Simulation summary

## aluminum nitride (AlN), calcium-scandium pair (Ca(Al)–Sc(Al)), charge 0, spin 1/2, about C1 symmetry, nucleus: Al with 4 N at 1.85 to 1.90 Å, 1.9 Å from the atom with the most spin
HSE06 hybrid DFT results
remark: the isotropic part lacks core polarization
aluminum-27 A-tensor principal value closest to zero: -26.8 MHz
intermediate-magnitude principal value of the ²⁷Al hyperfine tensor: -29.1 MHz
principal ²⁷Al hyperfine coupling of largest magnitude: -29.9 MHz